compound; functional; remark; result
CH2C(CH)CH2 on β-Mo2N(001) with both Mo and N atoms in the terminating layer; rev-vdW-DF2; the program warned about an electronic state; "d_min(C–Mo), adsorbate C to surface Mo 2.15 Å; d_min(H–Mo), adsorbate H to surface Mo 2.04 Å; longest C-H bond length in the adsorbate 1.17 Å; d_max(C-C) within the adsorbate 1.46 Å"
HCHO/Mo(111); rev-vdW-DF2; -; "d_min(C–Mo), adsorbate C to surface Mo 2.31 Å; d_min(O–Mo), adsorbate O to surface Mo 2.10 Å; longest C-H bond length in the adsorbate 1.11 Å; C–O bond distance in the adsorbate 1.44 Å"
CH2NH/Mo3Si(110) (Si-terminated); rev-vdW-DF2; -; "d_min(C–Mo), adsorbate C to surface Mo 2.22 Å; d_min(N–Si), adsorbate N to surface Si 1.81 Å; d_min(N–Mo), adsorbate N to surface Mo 2.27 Å; C–H bond distance in the adsorbate 1.09 Å; C–N bond distance in the adsorbate 1.41 Å; N–H bond distance in the adsorbate 1.03 Å"
cyclo[CH2CHCHCHCHCH] adsorbed on Mo/Si-terminated tetragonal MoSi2(110); rev-vdW-DF2; -; "d_min(C–Mo), adsorbate C to surface Mo 2.32 Å; d_min(C–Si), adsorbate C to surface Si 1.98 Å; d_max(C-C) within the adsorbate 1.52 Å"